Calculated properties

| Formula | Space group | Method | Result | measured |
|---|---|---|---|---|
| Fe₄Co₉Al₃ | Pm3̄m, cubic | OFR2 | ρ 7.75 g/cm3; DOS(E_F) 0.40 per eV per atom | - |
| ZrFeCo₄Al₂ | P4/mmm, tetragonal | r²SCAN | ρ 7.21 g/cm3; E_compound − E_competing phases 59 meV/atom; cohesion energy 4.94 eV per atom; DOS(E_F) 0.23 per eV per atom | - |
| TaW₂Ge | P4/nmm, tetragonal | r²SCAN | ρ 16.06 g/cm3; E_compound − E_competing phases 160 meV/atom; cohesion energy 6.95 eV per atom; DOS(E_F) 0.36 per eV per atom | - |
| IrZn₂Sb | P2₁, monoclinic | r²SCAN+rVV10 | ρ 10.80 g/cm3; E_compound − E_competing phases 91 meV/atom; cohesion energy 3.66 eV per atom; DOS(E_F) 0.30 per eV per atom | - |
| SrS | P6₃/mmc, hexagonal | r²SCAN | ρ 3.60 g/cm3; cohesion energy 4.72 eV per atom | SrS (Fm-3m): cohesive energy 910 kJ/mol (heats of formation); SrS (cubic, Fm-3m): density 3.7 g/cm³ (288 K) |
| MgCrN2 | R-3m | r²SCAN | ρ 4.71 g/cm3; E_compound − E_competing phases 32 meV/atom; cohesion energy 4.53 eV per atom | - |
| AgMg₂Ga₂NOF₁₂ | Cm, monoclinic | r²SCAN | ρ 3.45 g/cm3; E_compound − E_competing phases 26 meV/atom; cohesion energy 4.22 eV per atom | - |
| VNiC | P4/nmm, tetragonal | r²SCAN | ρ 6.89 g/cm3; E_compound − E_competing phases 97 meV/atom; cohesion energy 5.95 eV per atom; DOS(E_F) 0.71 per eV per atom | - |
| Mn₄PdPt₃ | I4/mmm, tetragonal | r²SCAN | ρ 12.89 g/cm3; E_compound − E_competing phases -2 meV/atom; cohesion energy 4.97 eV per atom; DOS(E_F) 0.08 per eV per atom | - |
| ScVWO₇ | P2₁/c, monoclinic | r²SCAN | ρ 5.11 g/cm3; E_compound − E_competing phases 30 meV/atom; cohesion energy 6.43 eV per atom | - |
| V2Ni | Cmmm | r²SCAN | ρ 7.28 g/cm3; cohesion energy 4.85 eV per atom; DOS(E_F) 0.836 per eV per atom | - |
| Rb₂Ba₅MgFe₄W₂O₁₉ | P6₃mc, hexagonal | r²SCANh | ρ 6.11 g/cm3; E_compound − E_competing phases 32 meV/atom | - |
| BiSc2AlTe5 | Pm | r²SCAN+rVV10 | ρ 5.69 g/cm3; E_compound − E_competing phases 33 meV/atom; cohesion energy 3.98 eV per atom; DOS(E_F) 0.08 per eV per atom | - |
| TiNb4Te2S6 | P-1 | r²SCAN | ρ 5.57 g/cm3; E_compound − E_competing phases 146 meV/atom; cohesion energy 5.16 eV per atom; DOS(E_F) 0.40 per eV per atom | - |
| Nb₃Rh₂As₂ | C2/m, monoclinic | r²SCAN+rVV10 | ρ 9.49 g/cm3; E_compound − E_competing phases 146 meV/atom; cohesion energy 6.00 eV per atom; DOS(E_F) 0.66 per eV per atom | - |
| Mn₂VO₅ | C2/c, monoclinic | r²SCAN | ρ 4.11 g/cm3; E_compound − E_competing phases 29 meV/atom; cohesion energy 5.45 eV per atom | - |
| ZnSb | P6₃/mmc, hexagonal | r²SCAN+rVV10 | ρ 7.05 g/cm3; cohesion energy 2.14 eV per atom; DOS(E_F) 0.367 per eV per atom | ZnSb (orthorhombic, Pbca): density 6.33 g/cm³ (298 K) |
| LiCa₆Ni₃O₁₂ | R32, rhombohedral | r²SCAN | ρ 4.18 g/cm3; E_compound − E_competing phases 6 meV/atom; cohesion energy 5.16 eV per atom | - |
| Mg₄Co₈Si₁₆O₃₉(OCN)F₉ | P1, triclinic | r²SCAN+U+rVV10 | ρ 3.33 g/cm3 | - |
| Sr3Cu2WO9 | P-3m1 | r²SCAN+U | ρ 6.70 g/cm3; E_compound − E_competing phases 53 meV/atom | - |
| FeTi(BO₃)₂ | R3̄, rhombohedral | r²SCAN+U | ρ 3.96 g/cm3 | - |
| MgZrSnO₄ | Pc, monoclinic | r²SCAN+rVV10 | ρ 5.24 g/cm3; E_compound − E_competing phases 99 meV/atom; cohesion energy 6.05 eV per atom | - |
| Ti₅Si₄ | P4₁2₁2, tetragonal | r²SCAN | ρ 4.30 g/cm3; E_compound − E_competing phases -21 meV/atom; cohesion energy 5.50 eV per atom; DOS(E_F) 0.60 per eV per atom | density 4.25 g/cm³ (tetragonal) |
| SrLaFe3O7 | Cmm2 | r²SCAN+U | ρ 4.75 g/cm3; E_compound − E_competing phases 44 meV/atom | - |